First-principles data

According to PBEsol on HSE06 geometries, Au at an interstitial site in beta-Si3N4 (charge 0, spin 1/2, about C3h symmetry, nucleus: N with 3 Si at 1.73 to 1.74 Å, 5.42 Å from the atom with the most spin, mean of 6 alike) has a ¹⁴N Fermi contact hyperfine constant of 1.09 MHz, a dipolar hyperfine coupling T of ¹⁴N (A∥ = A_iso + 2T) of 0.14 MHz, a CQ(¹⁴N) of -2.21 MHz and a site spin magnetisation (Voronoi-cell integration) of 0.003 electrons.
At the HSE06 level, a vacancy of N in wurtzite GaN [P63mc] (charge +2, spin 1/2, about C3v symmetry, nucleus: N with 4 Ga at 1.88 to 2.00 Å, 3.3 Å from the atom with the most spin, mean of 3 alike) (remark: this charge is never the stable one) shows a ¹⁴N Fermi contact hyperfine constant of 3.11 MHz, a dipolar hyperfine coupling T of ¹⁴N (A∥ = A_iso + 2T) of 1.11 MHz, a CQ(¹⁴N) of 0.64 MHz, an EFG asymmetry parameter η of 0.67, a site spin magnetisation (Voronoi-cell integration) of 0.021 electrons and a s contribution to the site's PAW-sphere spin magnetisation of 0.001 electrons.